DFT results

Task: estimate the GLLB-SC result for Pb6SeTe5 in P2/m (remark: doubtful).
Answer: reciprocal of the direction-averaged inverse hole effective mass 0.119 mₑ

Q: What does DFT-PBE give for Cu2GaAlO4 in P-3m1 (remark: doubtful)?
A: The reciprocal of the direction-averaged inverse hole effective mass is 7.439 mₑ.